[DFT (r2SCAN)] ScIrGe (space group P6̄2m): spectral reflectance R(λ) at 450 nm = 43 %, spectral reflectance R(λ) at 550 nm = 41 %, spectral reflectance R(λ) at 633 nm = 50 %, spectral reflectance R(λ) at 650 nm = 52 %
[DFT (r2SCAN)] Ti5Pt4Au (space group P4/mmm): mean Bader basin volume V_Bader of Ti = 10.0 Å3, mean Bader basin volume V_Bader of Pt = 21.1 Å3, mean Bader basin volume V_Bader of Au = 21.8 Å3
[DFT (r2SCAN)] Ta₂CrSi₆ (space group C222): shear modulus = 151 GPa, Young's modulus (Y) = 354 GPa, Poisson's coefficient ν = 0.17, crystallographic density Dx = 7.84 g/cm^3, bulk modulus of elasticity = 178 GPa, universal anisotropy index A^U = 0.07
[DFT (r2SCAN)] La₂Ru₂Sn₂N (space group C2/m): magnitude of e²qQ/h at the N site = 1.38 MHz, max. NQR freq. (N) = 1.10 MHz